| compound | case | theory | N_p↑ − N_p↓ in the atom's PAW sphere [electrons] |
|---|---|---|---|
| monoclinic Ga2O3 | Mg-for-Ga substitution (Mg_Ga), charge 0, spin 1/2, on the Ga site with 6 O at a mean 2.00 Å, about C1 symmetry, nucleus: O with 3 Ga at 1.85 to 1.93 Å, 2.78 Å from the atom with the most spin | HSE06 hybrid DFT | 0.025 |